Computed values

IrPdNi2Ge2 [P4mm] by HSE -> calculated band gap 0.00 eV
Sr2AlBiO6 [I4/m] by WC (remark: doubtful: it includes the strain energy of another functional's geometry) -> formation energy -2.31 eV/atom
LaZrTaO6 [P-31c] by MACE-MPA-0 (machine-learned potential) -> formation energy -3.43 eV/atom
Sn4GeSi3 [Cm] by PET-OMat-S (machine-learned potential) -> formation energy 0.12 eV/atom
TiTaW2Si2 [Fmm2] by r²SCAN+SOC -> volume 14.9 Å³/atom
V [Pm-3n] by vdW-DF3-opt2 -> calculated band gap 0.00 eV; vs lab value: V (phase not stated): band gap = 0 eV (metallic, no gap)
Co2NiPt2Cu [I4/mmm] by EAM (force field) -> transverse speed of sound in a polycrystal 1.978 km/s, elastic Debye temperature 288.7 K
LuSc2InN4 [P4/mmm] by r²SCAN (remark: doubtful) -> hole mass (harmonic mean over directions) 0.277 m_e
La4SeS3F4 [Fmm2] by GGA-PBEsol -> mean electronic relative permittivity 6.095, long-wavelength refractive index (mean over directions) 2.469
LiIn2SbTe2 [I-4m2] by PET-OMAD-S (machine-learned potential) -> shear modulus (Hill average) 13.83 GPa, Young's modulus (Hill average) 35.65 GPa, elastic constant C11 54.76 GPa, elastic constant C12 11.58 GPa, elastic constant C13 20.90 GPa, elastic constant C33 37.60 GPa
HgPb3S3Se [R3m] by LDA -> calculated band gap 0.33 eV
Rb2KTcO4 [I-4] by MACE-MPA-0 (machine-learned potential) -> lowest optical phonon at the zone centre (negative if imaginary) 50.49 cm⁻¹
LiNbO2 [P63/mmc], (10-10)-plane biaxial strain: +1% by SOGGA -> energy relative to the unstrained cell 1.784 meV/atom, mean in-plane stress, positive in tension 3.554 GPa
Ge4AsP3 [I4mm], at 9 GPa by r²SCAN+SOC -> volume 16.9 Å³/atom
Ca2RhCuGa [Imm2] by LDA -> volume 19.2 Å³/atom
Mn2CoAl [F-43m] by r²SCAN (remark: doubtful: the run may have ended in a false, metastable or unconverged electronic or spin state) -> lowest optical phonon at the zone centre (negative if imaginary) 169.8 cm⁻¹